Computed values

We ran PBEsol on HgAg2GeSSe3 (010) in Cm (8.3 Å thick film) and found that its electron affinity (EA) is 4.5 eV.